1. MgPt6Ag (Fm-3m): DFT (PBE) average volume per atom 15.8 Å^3/atom
2. BaSr(CO3)2 (P21/m): DD-r2SCANH with spin-orbit coupling calculated band gap 8.67 eV
3. Na-doped (10^16.4 cm⁻³) SnS alloyed with 50% SnSe and grown at 400 °C with an anion share of 1: VASP (PBEsol with hybrid band edges) (remark: in holes, at the solubility limit) log₁₀(doping limit/cm⁻³) 19.90
4. LiAlO2 (P-3m1): DFT (r2SCAN) magnetic moment per atom 0.00 μB/atom
5. ZrTiSi (I4/mmm): r2SCAN+rVV10 enthalpy of formation -0.84 eV per atom
6. NaLi3I3Cl (Pm-3m): hybrid DFT (HSE06) calculated direct gap E_g^dir 5.18 eV, D_calc 3.53 g/cm^3, energy above the convex hull of competing phases 118 meV per atom
7. Sc4Ni2Ga16H (I4mm), no spin: DFT (r2SCAN) average volume per atom 15.7 Å^3/atom
8. Na3YCl6 (Fddd): r2SCAN+rVV10 enthalpy of formation -2.36 eV per atom